{"compound": "Sn(110)/cubic C(110) Schottky contact, coincidence cell 3", "method": "r2SCAN+rVV10 with HSE06 band edges", "remark": "this method failed a lab check: a barrier's change between two metals on one substrate", "electron barrier [eV]": 4.19, "hole barrier [eV]": 1.12}
{"compound": "In(001)/ZnGa2S4(100) Schottky contact", "method": "r2SCAN+rVV10 with HSE06 band edges", "remark": "this method failed a lab check: a barrier's change between two metals on one substrate", "electron barrier [eV]": 1.37, "hole barrier [eV]": 2.20}
{"compound": "Hf2Si(101)/MgGeN2(100) Schottky contact", "method": "r2SCAN+rVV10 with HSE06 band edges", "remark": "this method failed a lab check: a barrier's change between two metals on one substrate", "electron barrier [eV]": 1.63, "hole barrier [eV]": 2.54}
{"compound": "hexagonal La(0001)/CaWO4(112) Schottky contact", "method": "r2SCAN+rVV10 with HSE06 band edges", "remark": "this method failed a lab check: a barrier's change between two metals on one substrate", "electron barrier [eV]": 0.676, "hole barrier [eV]": 4.90}